First-principles data

RPBE//rev-vdW-DF2 gives the reaction Ni(iPr-dad)2(g) + Si2H6(g) → NiSi2(s) + 4 CH3C(CH2)NH2(g) + 2 C2H4(g) + H2(g) (iPr-dad: 1,4-diisopropyl-1,4-diazabutadiene) (remark: this method missed its lab check, putting depositions too far uphill) a reaction energy (electronic) of -1.14 eV, a Δ_rG at 200 °C, p_i = 1 bar for every gas of -5.21 eV, a Δ_rG at 300 °C, p_i = 1 bar for every gas of -6.05 eV and a Δ_rG at 400 °C, p_i = 1 bar for every gas of -6.88 eV.
transition-state theory on r²SCAN+rVV10 predicts that the reaction Mo(cht)(CO)3 → Mo(cht)(CO)2* + CO (Mo(cht)(CO)3 = tricarbonyl(cycloheptatriene)molybdenum) at a full inhibitor layer of trimethoxy(propyl)silane (bound by Si(nPr)(OMe)3 + H* → SiC5H13O2* + CH4O; 2.8 per nm²) on non-crystalline SiO₂ with 4.1 surface OH groups per square nanometer (surface cell area 1.45 nm², p = 10 Pa) (remark: not checked against measurements; a structure isn't fully relaxed; from a constrained structure, not a true saddle; one patch of a glass that a learned potential made; the final products' energy is unknown; the slab has a lower form; with estimated vibrations) has a log10(r_net / s⁻¹) per site at 150 °C, competing reactions neglected of -50.9, a log10(r_net / s⁻¹) per site at 250 °C, competing reactions neglected of -41.4 and a log10(r_net / s⁻¹) per site at 350 °C, competing reactions neglected of -35.0.
ωB97X-D3(BJ) predicts that gaseous NHF2⁻ (doublet, in loosely held pieces, anion of: difluoroamine) has a least positive Hirshfeld spin population of any fluorine atom of 0.00 and a maximum Hirshfeld net spin (α − β) at any one fluorine centre of 0.11.
r²SCAN+rVV10 gives the noncentrosymmetric orthorhombic Pca2₁ polymorph of ZrO₂ (epitaxial constraint: polar phase (111), biaxial strain +1%, orientation chosen by lowest energy for this phase) (remark: not checked against measurements) an energy above the polar Pca2_1 film of 0.0 meV per formula unit.